Simulation summary

N on O's site next to a vacancy of O in wurtzite ZnO in P63mc (charge 0, spin 1/2, about Cs symmetry, nucleus: Zn with 1 N at 1.87 Å and 2 O at 1.96 Å, 3.39 Å from the atom with the most spin) was studied in DD-PBE0 on HSE06 geometries (remark: this charge is never the stable one), where its C_Q(⁶⁷Zn) equals 54.2 MHz and its atomic spin population (Voronoi partitioning) equals 0.077 electrons.